{"formula": "V2NiCu", "sg": "P4/mmm, tetragonal", "xc": "LDA", "density of electronic states g(E) within roughly 0.2 eV on either side of the Fermi level [states/eV per atom]": 0.948, "Fermi-surface average of vF [10⁵ m/s]": 3.472}
{"formula": "MgScRh4", "sg": "F-43m, cubic", "xc": "r2SCAN", "average volume per atom [A^3/atom]": 16}
{"formula": "Y2CuIn", "sg": "P4/mmm, tetragonal", "xc": "PBEsol", "average volume per atom [A^3/atom]": 23}
{"formula": "magnesium monosulfide (MgS)", "sg": "Pmmn, orthorhombic", "xc": "HSE06", "calculated Eg [eV]": 4.4}